Calculated properties

| formula | system | method | result |
|---|---|---|---|
| PhSH adsorbed on bare TiN(100) | coverage 0.86 per nm², intact | vdW-DF2 | minimum S-Ti distance between adsorbate S and surface Ti 2.85 Å |
| EtSH adsorbed on chlorinated rutile TiO2(110), with 2.6 terminal Cl and 2.6 bridging Cl per nm² | associative (non-dissociative) adsorption at 0.87 nm⁻² | r2SCAN+rVV10 | minimum S-Ti distance between adsorbate S and surface Ti 2.66 Å; shortest H-bond distance r(H···O), adsorbate S-H donor 2.29 Å |